Computed values

Q: What does optB88-vdW//rev-vdW-DF2 give for the reaction CHCHC* → C2H2* + C* on Pt(111) (remark: not checked against measurements)?
A: The Δ_rE for separately adsorbed species is -0.08 eV.

Task: estimate the optB88-vdW//r²SCAN+rVV10 result for the reaction O-H* + HfCl4 → O-HfCl3* + HCl at a full inhibitor layer of 2,2,6,6-tetramethyl-3,5-heptanedione (enol) (bound by Hthd + OH* → C11H19O2* + H2O; 1.7 per nm²) on amorphous HfO2 surface with an OH density of 6.7 nm⁻² (A = 1.19 nm² per cell) (remark: not checked against measurements; a surface atom is drawn up, over an unknown barrier; one patch of a glass that a learned potential made).
Answer: overall reaction energy, separated reactants to separated products 0.60 eV

Task: estimate the optB88-vdW//rev-vdW-DF2 result for the reaction between adsorbed NH3 and adsorbed Cl giving adsorbed NH2 and adsorbed HCl on Si-terminated C49-TiSi2(021) (indexed with a < c < b) (remark: not checked against measurements).
Answer: Δ_rE for separately adsorbed species 0.59 eV

Q: What does optB88-vdW//rev-vdW-DF2 give for oxygen atom transfer from the adsorbed CH(O)CHCHCHCH ring to the Ru(10-15) surface to leave adsorbed Cp (remark: not checked against measurements)?
A: The Δ_rE for separately adsorbed species is -1.40 eV.